First-principles data

Calculations on Bi GB diffusion in fcc Cu (along the Σ3(111)[1-10] STGB) with DFT (r2SCAN) (remark: this method missed its lab check) yield a substitutional Bi energy relative to the most stable Bi site there of 0.00 eV and a relative energy of the substitutional Bi–vacancy pair on Cu sites, referenced to the most stable Bi state there of 0.52 eV.